When the V_Bi× defect in Bi₂MgTe₄ [R-3m] (28 atoms/cell) is calculated with DSH (remark: doubtful), the net spin moment of the cell is 1 μB.
We ran SCAN+rVV10 on the Si_As defect in AsCa₃P₂ [P-62m] (substituted fraction x = 1/6) (remark: doubtful: the moment doesn't fit the electron count, so bands are partly filled on this k-mesh) and found that its net spin moment of the cell is 0.500 μB and its largest spin moment on one atom is 0.074 μB.
We ran LDA on the Al_Co defect in CoSc [Pm-3m] (substituted fraction x = 1/16) (remark: doubtful: the moment doesn't fit the electron count, so bands are partly filled on this k-mesh) and found that its net spin moment of the cell is 0.546 μB and its largest spin moment on one atom is 0.201 μB.
We ran PBEsol on the V_O× defect (next to 2 Al and 2 Ni) in inverse spinel nickel(II) aluminate [Imma] (28 atoms/cell) (remark: doubtful: the cell isn't fully relaxed) and found that its net spin moment of the cell is 6.712 μB and its largest spin moment on one atom is 1.505 μB.
When the V_Li× defect in BaBiLi [P6₃/mmc] (24 atoms/cell) is calculated with TPSSh (remark: doubtful), the net spin moment of the cell is 0.250 μB and the largest spin moment on one atom is 0.032 μB.
When a neutral H interstitial in α-UO3 [P-3m1] (36-atom cell) is calculated with PBEsol, the net spin moment of the cell is 1 μB and the largest spin moment on one atom is 0.120 μB.
When the V_Ca× defect (site 2 of 2) in calcium difluoride (CaF₂) [P-62m] (27 atoms/cell) is calculated with PBEsol, the net spin moment of the cell is 2 μB and the largest spin moment on one atom is 0.239 μB.
We ran r²SCAN on the V_O× defect (site 3 of 3) in Ca₂CoO₆Te [P2₁/c] (40 atoms/cell) and found that its net spin moment of the cell is 12 μB and its largest spin moment on one atom is 2.634 μB.